wurtzite GaN (P63mc), S on N's site next to a vacancy of N, charge +1, spin 1/2, about C1 symmetry, nucleus: Ga with 2 N at 1.95 Å, 1 S at 2.34 Å and 1 Ga at 2.62 Å, 3.16 Å from the atom with the most spin / DD-PBE0 on HSE06 geometries / ⁶⁹Ga quadrupole coupling constant: 37.5 MHz / atomic spin population (Voronoi partitioning): 0.146 electrons
β-Ga₂O₃, C_O-S_O complex, charge +1, spin 1/2, on the O site with 3 Ga at a mean 1.91 Å and the O site with 3 Ga at a mean 1.91 Å, about C1 symmetry, nucleus: Ga with 5 O at 1.92 to 2.09 Å and 1 S at 2.35 Å, 3.32 Å from the atom with the most spin / DD-PBE0 on HSE06 geometries (remark: this charge is never the stable one) / ⁶⁹Ga quadrupole coupling constant: 7.30 MHz / atomic spin population (Voronoi partitioning): 0.011 electrons